amorphous GaZnO_x (Ga/Zn = 5/1), O atom (neighbours Ga at 1.79 Å (which has 3 O), Ga at 1.92 Å (5 O), Ga at 2.02 Å (5 O); 3.16 Å from the defect) at an O vacancy holding one H (charge 0; as H on metal; the missing O was bonded to 2 Ga and 1 Zn; nearest metals Ga at 1.8 Å, Ga at 2.0 Å, Zn at 2.4 Å, Ga at 3.1 Å and Ga at 3.1 Å) | HSE06 on r2SCAN geometries (remark: a learned potential made the glass; this form is never the stable one in HSE06) | net s spin on the atom (in its PAW sphere) 0.004 electrons | net p spin on the atom (in its PAW sphere) 0.080 electrons
clean AlN (10-10), reaction In(CH3)3(g) → In(CH3)2* + CH3* (dissociative adsorption; In(CH3)2 goes to the N atom and CH3 to the Al atom) at two bonded surface atoms (bare Al and bare N), 1.23 nm² cell | r2SCAN+rVV10 (remark: not checked against measurements) | reaction energy (from the separated reactants to the product) -2.63 eV
reaction Ti(C6H6)2* → Ti(cyclo[CCHCHCHCHCH])(C6H6)* + H* on Si-terminated C54-TiSi2(111) precovered with 15.4 Si per nm², 1.82 nm² cell | RPBE//rev-vdW-DF2 (remark: the surface itself rearranges; the layer rearranges into a lower form than its reference; the barrier may be too high, as the path starts above the reactants' lowest state; the layer is metastable; the barrier may be too low, as DFT didn't follow the whole path) | reverse activation barrier from the separately adsorbed products 2.00 eV
SiGe (F-43m) with Bi on 1.56% of the Si sites (3.7×10²⁰ cm⁻³), ordered alloy, periodic array of neutral dopants, at the undoped r2SCAN lattice, no spin-orbit coupling | TASK on r2SCAN geometries (remark: not checked against measurements) | calculated band gap of the undoped host 1.105 eV